Simulation summary

r2SCAN on r2SCAN+rVV10 geometries predicts that the adsorbed product of the step O-H* + AlMe2Cl → O-AlMeCl* + CH4 on hydroxylated (0001) surface of α-Al2O3 with a bridging OH density of 15.3 nm⁻² (adsorbed at a surface density of 0.73 × 10¹⁴ per cm²) (remark: the product may have lower forms) has a vacuum level with the adsorbate relative to that of the adsorbate-free surface of 1.15 eV.
r2SCAN on r2SCAN+rVV10 geometries predicts that the adsorbed product of the step O-Hf(NEtMe)3* + H → O-Hf(NEtMe)2* + HNEtMe (earlier: Hf(NEtMe)4 binds at O-H and loses NEtMe as HNEtMe) on hydroxylated α-cristobalite SiO2(101) (single silanols, 4.9 OH/nm²) (adsorbed at a surface density of 0.61 × 10¹⁴ per cm²) (remark: the product may have lower forms) has a vacuum level with the adsorbate relative to that of the adsorbate-free surface of -0.39 eV.
r2SCAN on r2SCAN+rVV10 geometries gives the adsorbed product of the step Si-H* + MoO2Cl2 → Si-MoO2Cl* + HCl on silicon (100) surface in the 2×1 reconstruction with one hydrogen atom bonded to each dimer atom (adsorbed at a surface density of 0.85 × 10¹⁴ per cm²) (remark: the product may have lower forms) a vacuum level with the adsorbate relative to that of the adsorbate-free surface of 0.41 eV.